oxygen vacancy near the a-HfO₂/a-InGaZn₄O₇ interface, layer: amorphous InGaZn₄O₇, distance from interface 1: 4.0 Å, bonded atoms: 1 In + 3 Zn / hybrid DFT (HSE06) (remark: one site in one model; one charge is only metastable; the glass itself may hold the carrier; a nearby site is lower; a lower state of another sort isn't counted; not converged with the cell's size; a lower structure may be missing; this method missed its lab check; includes rebonding) / vertical defect level above the valence band edge of amorphous InGaZn₄O₇, charge state +1 to +2: 1.21 eV / energy gained by relaxing the defect in charge state +2 from the geometry of charge state +1: 1.62 eV / mass-weighted displacement ΔQ between charge states +2 and +1: 26.8 amu^½ Å
interstitial O near the interface of amorphous Al2O3 on amorphous InGaZn4O7, 7.0 Å into the amorphous InGaZn4O7 from interface 2, bonded to 1 In + 3 Zn at charge +2, bonded to 1 Ga + 2 In + 1 Zn at charge -2 / hybrid DFT (HSE06) (remark: one site in one model; a metastable level; the glass itself may hold the carrier; the defect moves or rebonds away from this site; not converged with the cell's size; this method missed its lab check; includes rebonding) / vertical defect level above the valence band edge of amorphous InGaZn₄O₇, charge state -1 to -2: 2.69 eV / energy gained by relaxing the defect in charge state -2 from the geometry of charge state -1: 1.77 eV / mass-weighted displacement ΔQ between charge states -1 and -2: 12.3 amu^½ Å